| crystal | symmetry | case | theory | remark | isotropic hyperfine parameter a for ²⁷Al [MHz] | ²⁷Al dipolar hyperfine coupling b (A∥ = a_iso + 2b) [MHz] |
|---|---|---|---|---|---|---|
| alpha-Al2O3 | No. 167 | Rh atom occupying an Al lattice site (Rh_Al), charge -2, spin 1, about C3 symmetry, nucleus: Al with 6 O at 1.91 to 1.93 Å, 2.66 Å from the atom with the most spin | DD-PBE0 on HSE06 geometries | the isotropic part lacks core polarization | -2.67 | 0.79 |
| w-AlN | - | Be–Ge defect pair (Be_Al–Ge_Al), charge +1, spin 1/2, about C1 symmetry, nucleus: Al with 4 N at 1.86 to 1.90 Å, 1.89 Å from the atom with the most spin | PBEsol on HSE06 geometries | the isotropic part lacks core polarization | -21.4 | 0.77 |
| beta-Ga2O3 | C2/m | Al on Ga's site next to Zn on Ga's site, charge 0, spin 1/2, on the Ga site with 4 O at a mean 1.84 Å and the Ga site with 6 O at a mean 2.00 Å, about C1 symmetry, nucleus: Al with 6 O at 1.87 to 1.99 Å, part of the defect, 1.96 Å from the atom with the most spin | r2SCAN on HSE06 geometries | the isotropic part lacks core polarization | -16.1 | 0.75 |